{"formula": "orthorhombic ordered Zr0.5Ti1.5N (0 1 0)", "sg": "Amm2, orthorhombic", "case": "6.9 Å thick layer", "xc": "r²SCAN+SOC", "density of states N(E) averaged over approximately EF ± 0.2 eV [states/eV per atom]": 0.683}
{"formula": "cubic RuH (1 1 0)", "sg": "Fm-3m, cubic", "case": "7.0 Å thick layer", "xc": "HSE06", "density of states N(E) averaged over approximately EF ± 0.2 eV [states/eV per atom]": 0.633}